Calculated properties

- Pt5Te2Cl8 (C2/m): r²SCAN+D4 density 6.80 g/cm³, energy above competing phases 40 meV/atom